- Tl₃SeF [#11]: r2SCAN+rVV10 average electron effective mass 0.26 m₀